First-principles data

compound & space group & system & functional & remark & result \\
\hline
trigonal Pd$_2$Al$_3$ (01$\bar{1}$2) surface & P$\bar{3}$m1 & D5₁₃, 16.9 Å slab relaxed in a 1×1 surface cell, cut between planes 1.93 Å apart, Pd and Al outermost on both faces, Al atom 0.11 Å below the top atom & r²SCAN & the indices depend on the axes' setting, which may be turned 180° about c from the usual one & outward relaxation relative to the bulk-terminated position -0.06 Å; magnitude of the lateral shift from the unrelaxed bulk position 0.09 Å; net Bader charge 1.27 e; closest Al-Pd contact 2.562 Å \\
an extra Ru atom in amorphous SrTiO3 & - & charge +3, Fermi level at mid-gap, mean over cells' lowest sites & r2SCAN+rVV10 on r2SCAN geometries & not checked against measurements; a learned potential made the glass & solution energy relative to bulk Ru 1.69 eV; solution energy referenced to the isolated Ru atom -4.98 eV \\
bulk PbF2 & Fm-3m & etch reaction PbF2(s) + 2 HCl(g) → PbCl2(g) + 2 HF(g) & r2SCAN+rVV10 & - & energy change of the overall reaction per etched atom 1.75 eV \\
a-InGaO (In:Ga = 2:1) & - & O atom (bonded to 3 In; 2.69 Å from the defect) at an O vacancy holding one H (charge +1; as H on metal; the missing O was bonded to 2 In and 2 Ga; nearest metals Ga at 2.0 Å, In at 2.0 Å, In at 2.2 Å, Ga at 2.5 Å and Ga at 3.7 Å) & LAK on r2SCAN geometries & such values missed their lab check; a learned potential made the glass & NQCC C_Q for ¹⁷O 4.58 MHz \\
4H-carborundum & - & (B$_{\mathrm{C}}$–Ga$_{\mathrm{Si}}$) defect complex, 4H polytype, charge -1, spin 1/2, on the hexagonal site of Si and the quasi-cubic site of C, about Cs symmetry, nucleus: C with 3 Si at 1.85 to 1.86 Å and 1 Ga at 1.98 Å, 3.28 Å from the atom with the most spin, mean of 2 alike & HSE06 & - & smallest-magnitude principal component of the carbon-13 HFC tensor 4.43 MHz; middle principal component of the carbon-13 HFC tensor (ordered by magnitude) 4.56 MHz; largest-magnitude principal value of the ¹³C hyperfine tensor 21.9 MHz; core-polarization contribution to the ¹³C isotropic hyperfine coupling constant -6.15 MHz \\
a 5-atom Fe cluster on Co(0001) & - & unreacted with the surface & RPBE & the same calculation in r2SCAN+rVV10 missed its lab check & energy change on going from the flat-lying to the heaped or upright form 0.73 eV \\
single Pb adatom supported on a WSe$_2$ monolayer sheet & - & - & r2SCAN+rVV10 & this method missed its lab check on barriers & E$_a$ for hopping along the fast-diffusion direction 0.244 eV \\
polar orthorhombic (Pca21) HfO2 with Al on 3.12% of the cation sites, Y on 3.12% of the cation sites and compensating vacancies on 1.56% of the O sites & - & stress-free, one quasi-random Hf30AlYO63 cell, uniform polarization reversal with the polar and spacer layers swapping roles & r2SCAN+rVV10 & not checked against measurements; another path to the same state is lower & transition-state energy for polarization switching, relative to the initial polar state 83.9 meV per formula unit \\
tetragonal Ti$_2$N (dititanium nitride) & P4$_2$/mnm & In$_{\mathrm{N}}$, rich limits from the elemental reference phases or the onset of spontaneous vacancy formation, neglecting secondary compound phases & r²SCAN & not checked against measurements & solution energy of In under Ti-rich conditions, relative to bulk In 5.83 eV; solution energy of In under N-rich conditions, relative to bulk In 10.24 eV \\
reaction RuCp2* + O* → Ru(cyclo[CCHCHCHCH])(Cp)* + OH* on Ru(10-11) & - & - & harmonic transition-state theory on optB88-vdW//rev-vdW-DF2 & the same calculation in rev-vdW-DF2 missed its lab check on barriers; an adsorbate's ring lies on the surface, and has nearly left its metal & common logarithm of the rate constant of the back reaction in s⁻¹ per site, at 300 °C and unit coverages -16.7 \\
amorphous In-Ga-Zn-O (In:Ga:Zn = 1:4:1) & - & Zn atom (bonded to 5 O; 3.61 Å from the defect) at an O vacancy (charge 0; the missing O was bonded to 2 Ga and 1 Zn; nearest metals Ga at 1.5 Å, Ga at 1.6 Å, Zn at 2.2 Å, Zn at 3.6 Å and Zn at 3.6 Å) & HSE06 on r2SCAN geometries & such values missed their lab check; a learned potential made the glass & QCC C_Q for Zn-67 22.3 MHz \\
interstitial O near the interface of amorphous HfO2 on amorphous In3GaZn2O8 & - & 0.8 Å into the amorphous HfO2 from interface 2, bonded to 3 Hf + 1 Zn at charge 0, bonded to 3 Hf + 1 Zn at charge -2 & HISS & one site in one model; the same calculation in HSE06 missed its lab check & effective electron correlation energy, U_eff, of the defect in charge state -1 -0.84 eV \\